Calculated properties

Within HSE06 (partly with r2SCAN force constants) + T-matrix and Boltzmann transport, a Ni dopant on an Al site in alpha-Al2O3 [R-3c] (q = +1, without phonon-carrier scattering, orientational average) (remark: the same calculation in r2SCAN missed its lab check on dopants that give free carriers; the defect's scattering is probably a little low) is found to have a κ_lat(300 K) at a defect concentration of 1×10¹⁷ cm⁻³ of 37.3 W/(m·K), a phonon heat conductivity for 1 × 10¹⁸ defects per cubic centimetre at 300 K of 37.3 W/(m·K), a lattice heat conductivity for 1 × 10¹⁹ defects per cubic centimeter at 300 K of 37.0 W/(m·K), a phonon thermal conductivity at 300 K and a defect density of 1 × 10²⁰ cm⁻³ of 34.1 W/(m·K) and a κ_lat(300 K) at a defect concentration of 1×10²¹ cm⁻³ of 23.3 W/(m·K).

gaseous TaI3 (10 Pa in N2 diluent (100 Pa)) was studied in unimolecular rate theory on PBE0-D3(BJ) (remark: the same calculation in ωB97M-V missed its lab check on main-group rates; a ground state's spin is unsure), where its log10 of the upper limit to the total single-step unimolecular decomposition rate in s⁻¹ at 100 °C equals -30.0, its log10 of the upper limit to the total single-step unimolecular decomposition rate in s⁻¹ at 200 °C equals -21.0, its log10 of the upper limit to the total single-step unimolecular decomposition rate in s⁻¹ at 300 °C equals -15.3 and its log10 of the upper limit to the total single-step unimolecular decomposition rate in s⁻¹ at 400 °C equals -11.3.

An Au–O defect pair (Au_{Si}–O_{i}) in diamond cubic Si [Fd-3m] (charge -1, Cs symmetry, atom: the defect's O, with 2 Si as neighbours) was studied in r²SCAN, where its maximum eigenvalue of the atom's 3×3 on-site Hessian block (all other atoms frozen) equals 57.5 eV/Å², its on-site force constant along the intermediate principal axis (all other atoms fixed) equals 2.33 eV/Å² and its self-force constant along the softest principal axis with the rest of the lattice frozen equals 1.31 eV/Å².

An O atom (bonded to 3 In and 1 Ga at 1.95 to 2.30 Å) in a-In-Ga-O (cation ratio In:Ga = 2:1) (quenched, defect-free, sample ID 1) was studied in HSE06 on r2SCAN geometries (remark: such values missed their lab check; a learned potential made the glass), where its electric quadrupole coupling constant C_Q of the O-17 nucleus equals -1.49 MHz.

Within RPBE on rescaled r2SCAN geometries, a free-standing (101) slab, 2.96 nm thick, of MoSi2 [I4/mmm] (30-atomic-layer slab, both surfaces Si-terminated, unrelaxed spacing of 0.99 Å to the subsurface Mo layer, T = 300 K, transport along [1-1-1]) (remark: not checked against measurements) is found to have a G_ball/W (ΔE_F = -0.2 eV) of 8.05 G₀/nm, a G_ball/W (ΔE_F = -0.1 eV) of 7.95 G₀/nm, a G_ball/W (ΔE_F = +0.1 eV) of 7.76 G₀/nm and a G_ball/W (ΔE_F = +0.2 eV) of 6.62 G₀/nm.

An O atom (bonded to 2 In, 1 Ga and 1 Zn at 1.83 to 2.31 Å) in amorphous In-Ga-Zn oxide (In:Ga:Zn = 2:1:1) (defect-free, quenched sample 3) was studied in HSE06 on r2SCAN geometries (remark: such values missed their lab check; a learned potential made the glass), where its electric quadrupole coupling constant C_Q of the O-17 nucleus equals 3.19 MHz.

Within ωB97M-V//ωB97X-D3(BJ), gaseous AlOI (name: iodooxoaluminium) (remark: not checked against measurements) is found to have a vertical ionization potential of 9.73 eV, an ionization energy (adiabatic) of 9.48 eV, an EA_v of 0.97 eV, an EA_adiab of 1.78 eV and a vertical detachment energy of the anion of 2.58 eV.

A free-standing (110) slab, 0.43 nm thick, of Mo3Si [Pm-3n] (5 atomic layers, Si-terminated on both sides, T = 300 K, transport along [1-10]) was studied in r²SCAN (remark: not checked against measurements), where its ballistic conductance per unit width equals 4.33 G₀/nm, its conductance per unit cross-section in the ballistic limit equals 0.776 ×10¹⁵ S/m², its ballistic conductance per unit area normalised by its bulk value equals 0.994 and its conductivity relative to bulk at the same constant relaxation time equals 0.702.

Within DFT-LDA, wurtzite AlN with 8.33% In on the cation sublattice ((0001) film, equibiaxial strain -2%, one SQS realization, cell contents Al44In4N48) (remark: not checked against measurements) is found to have a longitudinal sound velocity v_33^D of 10.57 km s⁻¹.

The etch step (*O)SiF3 + CF4(g) → *OCF3 + SiF4(g) (CF4 breaking the last Si-O back bond; once the site has reacted with 1 HF) on (0001) face of alpha-quartz SiO2 bearing 9.7 geminal silanols per square nanometer (supercell cross-section 1.44 nm²) was studied in HSE06-D3(BJ)//r2SCAN+rVV10, where its computed E_g of the thin slab before reaction, surface states included equals 7.45 eV, its E_HOMO − E_vac of the slab before reaction equals -9.12 eV, its lowest unoccupied orbital energy of the initial slab on the absolute vacuum scale equals -1.67 eV, its computed band gap E_g of the thin slab after reaction (surface states included, any gas-phase product removed) equals 7.45 eV, its E_HOMO − E_vac of the slab (after the step, any gaseous product desorbed) equals -8.97 eV and its E_LUMO of the reacted slab (E_vac = 0, any gas product removed) equals -1.51 eV.

Within r2SCAN-D4//ωB97X-D3(BJ), gaseous NiS (name: nickel monosulfide) (remark: not checked against measurements) is found to have a vertical ionization potential of 8.80 eV and an ionization energy (adiabatic) of 8.96 eV.

Within transition-state theory on RPBE with PBEsol's prefactor, a single Ru adatom on Rh(110) (remark: the same calculation in r2SCAN+rVV10 missed its lab check on barriers; functionals disagree on its spin) is found to have a site-to-site jump frequency per path along the second-easiest direction at 25 °C of 2.2e-12 s⁻¹, a site-to-site jump frequency per path along the second-easiest direction at 100 °C of 1.3e-07 s⁻¹, a site-to-site jump frequency per path along the second-easiest direction at 250 °C of 0.038 s⁻¹ and a site-to-site jump frequency per path along the second-easiest direction at 400 °C of 41 s⁻¹.